Simulation summary

When NaFe2F6 in Cmmm, orthorhombic is calculated with r²SCAN+U, the enthalpy of formation is -2.7 eV per atom.

We ran r²SCAN+rVV10 on CsRbAu2 in Fm-3m and found that its enthalpy of formation is -0.3 eV per atom.

We ran DFT-PBE on KBBr4 in Ama2, orthorhombic and found that its enthalpy of formation is -1.0 eV per atom.

When CePt4Al4 in I4/m, tetragonal is calculated with DFT-r2SCAN, the enthalpy of formation is -1.0 eV per atom.

When Tl2BaHgI6 in P21/m is calculated with r²SCAN+rVV10, the enthalpy of formation is -1.0 eV per atom.

When ZrGeTe3 in Pnma, orthorhombic is calculated with r²SCAN+D4, the enthalpy of formation is -0.6 eV per atom.

We ran DFT-r2SCAN on Cd3(AsO4)2 in C2, monoclinic and found that its enthalpy of formation is -1.4 eV per atom. When Cd3(AsO4)2 (phase not stated) is measured, the formation enthalpy is -1934.3 kJ/mol (298.15 K).

When NiFeSiO4 in Imma, orthorhombic is calculated with DFT-r2SCAN, the enthalpy of formation is -2.0 eV per atom.

When NaSr2GdTe4 in I-4m2, tetragonal is calculated with r²SCAN+rVV10, the enthalpy of formation is -1.7 eV per atom.

When KAs4O6I in P6/mmm, hexagonal is calculated with r²SCAN+rVV10, the enthalpy of formation is -1.4 eV per atom.

We ran DFT-PBE on La3IO8 in R-3m, rhombohedral and found that its enthalpy of formation is -2.3 eV per atom.

We ran HSEsol on NaAgCl4 in P21/c and found that its enthalpy of formation is -0.8 eV per atom.